Computed values

* bare Ru(0001), MoO2Cl2 adsorbed on a full inhibitor layer of butanal (bound by butanal → C4H7O* + ½ H2; 3.8 per nm²), less one molecule per cell,, 1.57 nm² cell: r2SCAN+rVV10 minimum Mo(molecule)–Ru(surface) distance 2.56 Å, precursor Mo height above the top non-hydrogen atom of the undisturbed layer -2.3 Å, Bader charge of the adsorbate -1.08 e